Computed values

HLE17 predicts that Pb2NbIrO6 [Fm-3m] (on the lattice of Ba2NbIrO6) (remark: doubtful) has an effective mass of electrons of 0.39 m0.

PBEsol gives Zn$_2$CaO$_3$ [P3m1] (at 3 GPa) (remark: doubtful) a directional harmonic mean hole mass ⟨1/m$_h$*⟩⁻¹ of 1.170 m0.